Computed values

Within RPBE + harmonic transition-state theory on rescaled r2SCAN geometries and vibrations, P_i migration in dititanium nitride (Ti2N) (P42/mnm, No. 136) (ground state P_N with the N atom pushed out, slow direction lying in (001)) (remark: not checked against measurements; the lowest interstitial has a host atom off its site, which may take a high barrier to reach; in the undisturbed crystal it would dissolve less, bind to vacancies more strongly and perhaps move faster; one saddle of the network is mostly a move of host atoms, with an assumed prefactor; a lower path may have been missed; reaching this path from the most stable site may cost more) is found to have a log10 of the diffusivity in m²/s (100 °C) of -41.5, a log10 of the diffusivity in m²/s (400 °C) of -26.0, a log10 of the diffusivity in m²/s (800 °C) of -18.9, an activation energy of diffusion (Arrhenius slope at 400 °C) of 2.57 eV and a log10 of the diffusion prefactor D0 in m²/s (400 °C) of -6.8. Ar migration by the interstitial mechanism in Ta2N (P-31m) (in the slowest direction, along [001]) was studied in PBEsol + harmonic transition-state theory on rescaled r2SCAN geometries and vibrations (remark: not checked against measurements; the lowest interstitial has a host atom off its site, which may take a high barrier to reach; in the undisturbed crystal it would dissolve less, bind to vacancies more strongly and perhaps move faster; the small cell strains the saddle, raising its energy; most of the impurity would be trapped at vacancies, so a measured diffusivity would be lower), where its log10 of the diffusivity in m²/s (100 °C) equals -25.4, its log10 of the diffusivity in m²/s (400 °C) equals -17.2, its log10 of the diffusivity in m²/s (800 °C) equals -13.4, its activation energy of diffusion (Arrhenius slope at 400 °C) equals 1.36 eV and its log10 of the diffusion prefactor D0 in m²/s (400 °C) equals -7.0. Within r2SCAN+rVV10 + harmonic transition-state theory on rescaled r2SCAN geometries and vibrations, H migration by the interstitial mechanism in Ta4N3 (I4/mmm) (no tunneling, in the fastest direction, within the (001) plane) (remark: not checked against measurements) is found to have a log10 of the diffusivity in m²/s (100 °C) of -46.4, a log10 of the diffusivity in m²/s (400 °C) of -28.1, a log10 of the diffusivity in m²/s (800 °C) of -19.7, an activation energy of diffusion (Arrhenius slope at 400 °C) of 3.03 eV and a log10 of the diffusion prefactor D0 in m²/s (400 °C) of -5.5. Within RPBE + harmonic transition-state theory on rescaled r2SCAN geometries and vibrations, B_i migration in vanadium aluminium carbide (V2AlC) (P63/mmc, No. 194) (slowest direction, parallel to [001]) (remark: not checked against measurements; most of the impurity would be trapped at vacancies, so a measured diffusivity would be lower) is found to have a log10 of the diffusivity in m²/s (100 °C) of -40.0, a log10 of the diffusivity in m²/s (400 °C) of -24.7, a log10 of the diffusivity in m²/s (800 °C) of -17.7, an activation energy of diffusion (Arrhenius slope at 400 °C) of 2.53 eV and a log10 of the diffusion prefactor D0 in m²/s (400 °C) of -5.8.